HSE gives SrTaF6 [R-3m, No. 166] a sizes of the largest moments within atomic spheres (Ta) of 0.41 μB.